{"compound": "corundum (alumina)", "system": "point defect Cr_Al, charge -2, spin 5/2, about C3 symmetry, nucleus: Al with 6 O at 1.78 to 2.02 Å, 3.01 Å from the atom with the most spin, mean of 3 alike", "method": "hybrid DFT (HSE06)", "remark": "the isotropic part lacks core polarization", "²⁷Al Fermi contact coupling A_iso [MHz]": 0.86, "b(²⁷Al) = (A∥ − A_iso)/2 [MHz]": 0.68}
{"compound": "aluminum nitride", "system": "Zr_Al–C_N pair, charge -1, spin 1/2, about Cs symmetry, nucleus: Al with 4 N at 1.87 to 1.93 Å, 2.91 Å from the atom with the most spin, mean of 2 alike", "method": "PBEsol on HSE06 geometries", "remark": "the isotropic part lacks core polarization", "²⁷Al Fermi contact coupling A_iso [MHz]": -0.04, "b(²⁷Al) = (A∥ − A_iso)/2 [MHz]": 2.53}